With PBEsol, we obtain for a Bi atom occupying a Ge lattice site in ordered Ge1.5Si1.5N4 (space group R3, rhombohedral) (substituted fraction x = 1/6) a total spin magnetic moment of the cell of 0.925 μB and a highest spin magnetic moment among all atomic sites of 0.183 μB.
With HSE06, we obtain for Te substituting for P (site 3 of 3) in Al3NP2 (space group P-4m2) (1 in 16) (remark: doubtful) a total spin magnetic moment of the cell of 0.250 μB and a highest spin magnetic moment among all atomic sites of 0.004 μB.
Calculations on a Cu atom occupying a Bi lattice site in rhombohedral perovskite AlBiO3 (substituted fraction x = 1/8) with PBEsol yield a total spin magnetic moment of the cell of 2 μB and a highest spin magnetic moment among all atomic sites of 0.742 μB.
With r²SCAN+D3(BJ)-ATM, we obtain for a neutral In monovacancy (site 2 of 2) in In2O6TiZn (space group R3, rhombohedral) (40-atom supercell) a total spin magnetic moment of the cell of 3 μB and a highest spin magnetic moment among all atomic sites of 0.601 μB.
Calculations on a Si atom occupying an Al lattice site (site 1 of 2) in montebrasite (AlHLiO5P) (substituted fraction x = 1/4) with r²SCAN+rVV10 yield a total spin magnetic moment of the cell of 1 μB and a highest spin magnetic moment among all atomic sites of 0.335 μB.
Calculations on a neutral Ga vacancy (site 3 of 6) in Ga8N7P (space group Cm) (32-atom cell) with HSE06 (remark: doubtful: the moment doesn't fit the electron count, so bands are partly filled on this k-mesh) yield a total spin magnetic moment of the cell of 0.889 μB and a highest spin magnetic moment among all atomic sites of 0.075 μB.
Calculations on Cs6Li9S2Br13 (space group P1) (far pair) with r²SCAN yield a total spin magnetic moment of the cell of 2 μB, a highest spin magnetic moment among all atomic sites of 0.574 μB and a binding energy E_b of the defect pair (negative for attraction) of -0.025 eV.
Calculations on a Co atom occupying a Rh lattice site in Ir3Rh2 (space group I4/mmm, tetragonal) (substituted fraction x = 1/10) with PBEsol (remark: doubtful) yield a total spin magnetic moment of the cell of 1.74 μB.
Calculations on a neutral O monovacancy (4-fold site) in BaCoO8Se2 (space group R-3, rhombohedral) (36-atom supercell) with PBEsol yield a total spin magnetic moment of the cell of 9 μB and a highest spin magnetic moment among all atomic sites of 2.518 μB.
With r²SCAN, we obtain for a Cl atom occupying an O lattice site in IrO4Rb3 (space group I4/mmm, tetragonal) (x_Cl = 25%) a total spin magnetic moment of the cell of 1 μB and a highest spin magnetic moment among all atomic sites of 0.409 μB.
Calculations on a neutral H interstitial in GeSi11 (space group R3) (48-atom cell) with DD-RSH-CAM (remark: doubtful) yield a total spin magnetic moment of the cell of 1 μB.
With r²SCAN, we obtain for a neutral N monovacancy (site 5 of 5) in ordered Ga0.2Al0.8N (space group Cm, monoclinic) (50-atom supercell) a total spin magnetic moment of the cell of 1 μB and a highest spin magnetic moment among all atomic sites of 0.053 μB.
With r²SCAN, we obtain for a neutral N interstitial in Al2GaN3 (space group P4/nmm, tetragonal) (48-atom supercell) (remark: doubtful) a total spin magnetic moment of the cell of 0.500 μB and a highest spin magnetic moment among all atomic sites of 0.155 μB.
With r²SCAN, we obtain for a Mn atom occupying a P lattice site in wurtzite-derived Mg2N3P (substituted fraction x = 1/6) a total spin magnetic moment of the cell of 1.999 μB and a highest spin magnetic moment among all atomic sites of 1.813 μB.
Calculations on a Ti atom occupying an In lattice site (site 8 of 8) in As6In8PSb (space group Cm, monoclinic) (substituted fraction x = 1/16) with r²SCAN yield a total spin magnetic moment of the cell of 0.926 μB and a highest spin magnetic moment among all atomic sites of 0.785 μB.
With r²SCAN, we obtain for a neutral Li-on-Na antisite in NaLiMnS2 (space group P1) (30-atom cell) a total spin magnetic moment of the cell of 0.000 μB and a highest spin magnetic moment among all atomic sites of 4.304 μB.